First-principles data

Q: What does r²SCAN, initial state alone give for Li2Ti4O9 (P-3c1) (element: O)?
A: The mean initial-state estimate of the O 1s binding energy is 526.25 eV and the range of the initial-state estimates of O 1s over the sites is 0.11 eV.